crystal  symmetry  functional  remark  result  experiment
BiCoO3  Pbcm, no. 57  r2SCAN+U  -  lead of parallel spins over the best other order -154 meV per magnetic atom  -
Cr2VO3Cl3  Pmmn, no. 59  PBE  -  largest atomic moment 2.38 μB; magnetisation 0.00 T; lead of parallel spins over the best other order -6 meV per magnetic atom  -
CaCoH3  Pm-3m, no. 221  PBE  -  density 3.88 g/cm³; energy above competing phases 40 meV/atom; cohesive energy 3.17 eV/atom  -
BeSiN2  Pca2_1, no. 29  HSE06  -  calculated least direct gap 5.76 eV; density 3.27 g/cm³; energy above competing phases -139 meV/atom  BeSiN2 (wurtzite, P63mc): density = 3.24 g/cm³ (X-ray density)
Ba2SrAu  P6_3/mmc, no. 194  r2SCAN  -  volume 52.6 Å³/atom  -
Sr2ZnO2Br2  I4/mmm, no. 139  HSE06  -  bulk modulus in HSE06 26 GPa; shear modulus in HSE06 19 GPa; Young's modulus in HSE06 46 GPa  -
PdIrF8  Imm2, no. 44  PBE  -  volume 14.4 Å³/atom  -
Hf2Si2SeS  P4/nmm  r2SCAN  -  volume 17.5 Å³/atom  -
LiCuFe2S4  Fmm2, no. 42  r2SCAN  -  net moment 0.00 μB/atom  -
Rb2Li4O3  C2/m, no. 12  r2SCAN+rVV10  -  energy of formation -1.60 eV/atom  -
NaAlS2  I4/mcm, no. 140  HSEsol  -  energy of formation -1.32 eV/atom  -
CePtAu  C2/m  r2SCAN+rVV10  the magnetic order is undecided  net moment 0.00 μB/atom  -